Simulation summary

Task: estimate the r2SCAN+SOC result for RuGe$_{2}$ (C2/m, monoclinic) (P = 20 GPa) (remark: doubtful: the average over energy may be far from the value at the Fermi level itself, and can even change the other way).
Answer: DOS near E$_{F}$ (about ±0.2 eV) 0.154 states/eV per atom

Task: estimate the GGA-PBEsol result for HfGe (P6$_{3}$/mmc, hexagonal) (initial structure: NiAs type).
Answer: DOS near E$_{F}$ (about ±0.2 eV) 0.375 states/eV per atom, ⟨v$_{F}$⟩ 4.415 10⁵ m/s, free-carrier plasma energy averaged over all directions 3.500 eV, ab-plane unscreened plasma frequency 3.422 eV, bare c-axis plasma frequency ω$_{p}$,c 3.651 eV and mean ρ$_{0}$ × λ over crystal directions 22.58 10⁻¹⁶ Ω m²

Q: What does vdW-DF give for BiIrTi$_{6}$ (Pm$\bar{3}$, cubic)?
A: The DOS near E$_{F}$ (about ±0.2 eV) is 1.131 states/eV per atom.

Task: estimate the GGA-PBEsol result for InNiY (P$\bar{6}$2m, hexagonal).
Answer: DOS near E$_{F}$ (about ±0.2 eV) 0.800 states/eV per atom

Task: estimate the r²SCAN result for VTi (P2$_{1}$/m, monoclinic).
Answer: DOS near E$_{F}$ (about ±0.2 eV) 1.545 states/eV per atom, ⟨v$_{F}$⟩ 2.144 10⁵ m/s, free-carrier plasma energy averaged over all directions 4.327 eV and mean ρ$_{0}$ × λ over crystal directions 7.354 10⁻¹⁶ Ω m²

Q: What does r²SCAN give for Pt3Ni2Cu (P4/mmm)?
A: The DOS near E$_{F}$ (about ±0.2 eV) is 0.839 states/eV per atom, the DOS spin polarization near E$_{F}$ is -58.22 % and the largest on-site spin moment is 1.007 μB.

Q: What does HSE give for SrNiZnAl2 (I4mm)?
A: The DOS near E$_{F}$ (about ±0.2 eV) is 0.471 states/eV per atom, the Voigt–Reuss–Hill shear modulus is 30.45 GPa, the aggregate Young's modulus Y (VRH) is 78.73 GPa, the elastic tensor component C$_{11}$ is 101.5 GPa, the elastic tensor component C$_{12}$ is 30.53 GPa and the elastic tensor component C$_{13}$ is 53.95 GPa.

Q: What does r²SCAN give for Au3AgZn4 (R-3m) (at 10 GPa)?
A: The DOS near E$_{F}$ (about ±0.2 eV) is 0.220 states/eV per atom.